amorphous Ta2O5 with a surface OH concentration of 4.7 per nm², reaction O-H* + O-TiCl3* → (O)2TiCl2* + HCl (later ligand exchange; following O-H* + TiCl4 → O-TiCl3* + HCl; the grafted Ti is bonded to two O and one OH of the surface), in-plane supercell area 1.27 nm² | rev-vdW-DF2//r²SCAN+rVV10 (remark: r2SCAN+rVV10 missed its lab check on barriers; may be largely strain; one patch of a glass that a learned potential made) | activation energy 0.71 eV | energy barrier of the reverse surface reaction, from adsorbed products 0.41 eV
anatase TiO2(101) fluorinated to 5.2 terminal and 5.2 bridging F per nm², C atom (bonded to 3 H and O) of intact adsorbed MeOH, coverage = 0.86/nm2 | r²SCAN ΔSCF on r²SCAN+rVV10 geometries (remark: its lab check passed, but had no case like this) | BE(C 1s) relative to E_vac of the surface prior to adsorption (single-line experimental calibration) 292.95 eV
amorphous SiO2 surface with 4.1 OH groups per nm², band of the C-C stretch of CH bonded to two C and Ru (the higher in wavenumber of 2 such; 2 modes per cell) at the reacting site before the step O-H* + O-Ru(C5H5)* → (O)2Ru* + CpH (earlier: RuCp2 binds at O-H and loses Cp as CpH), 1.5 nm² per periodic cell | r²SCAN+rVV10 (remark: one small patch, and a learned potential made the glass) | ⟨d⟩ of the stretching bonds 1.436 angstrom | Cartesian force constant of the bonded pair projected onto the bond axis 27.4 eV/Å²
gaseous AuCl(PF3), name: chloro(trifluorophosphine)gold | binary-encounter-Bethe (BEB) theory on G0W0 levels//ωB97X-D3(BJ) (remark: not checked against measurements) | σ_ion (total, electron impact, 100 eV) 15.0 Å² | σ_ion (total, electron impact, 200 eV) 12.7 Å² | σ_ion (total, electron impact, 500 eV) 7.87 Å² | σ_ion (total, electron impact, 1000 eV) 4.89 Å²